CsI2Cl5 (P2_1/m)
functional: r²SCAN+rVV10
ΔHf: -0.87 eV/atom

Lu2Li2NaCsO5 (Cmcm)
functional: HSE06
calculated minimum direct band gap: 5.33 eV
ρ_calc: 6.56 g/cc

LiGdTi2O6 (Cmc21)
functional: r2SCAN
volume: 11.3 Å^3/atom

Mg2HfB6 (Cmmm)
functional: r2SCAN
ΔHf: -0.47 eV/atom

CdCaO2 (R-3m)
functional: r2SCAN
volume: 13.3 Å^3/atom

Ga2ZnSiAs4 (I-42m), carriers: electrons
functional: a model fitted to full electron-phonon transport (PBEsol, on bands fitted to HSE06's, with spin-orbit coupling)
remark: not converged
optimized power factor S²σ for electron doping (directional mean, model calibrated on full matrix elements): 54 μW/(cm K²)

Ag2CdSnTe4 (Pc)
functional: HSE06
calculated energy band gap: 0.85 eV

CoTiLiSi (F-43m), temperature: 900, bands: hse06, carriers: holes, doping: 19
functional: AMSET without the carriers' screening of phonons (r²SCAN's bands fitted to HSE06's, with spin-orbit coupling)
S (AMSET, p = 10¹⁹ cm⁻³, T = 900 K): 662 μV K⁻¹
AMSET power factor S²σ at optimal hole doping at 900 K: 79.6 μW/(cm K²)
AMSET best-axis power factor S²σ at optimal hole doping at 900 K: 79.6 μW/(cm K²)
ratio of the maximum p-type power factor along the best axis to the worst-axis power factor at the same carrier concentration (AMSET, 900 K): 1.0
maximum p-type thermoelectric figure of merit at 900 K (assumed κL): 2.72

VAgCaO4 (Pnma)
functional: r2SCAN
net magnetization: 0.00 μ_B/atom

Co5CaO10 (P-1)
functional: r²SCAN+U
ρ_calc: 4.42 g/cc
energy relative to the most stable decomposition products: 68 meV/atom

AlGe2As (0 2 1) surface (Pmn2_1)
functional: r2SCAN
remark: may be polar
surface energy: 1.13 J/m²

ZnB4N4 (P-3m1)
functional: r²SCAN+rVV10
G: 88 GPa
modulus of elasticity: 214 GPa

BeHg6 (R-3)
functional: r2SCAN
ΔHf: 0.14 eV/atom

MgV3O6 (P1)
functional: r²SCAN+U
net magnetization: 0.50 μ_B/atom

HgBa2Ge (1 1 0) surface (Fm-3m)
functional: r2SCAN
surface energy: 0.53 J/m²

YBa5O6 (C2/m)
functional: r2SCAN
ΔHf: -2.85 eV/atom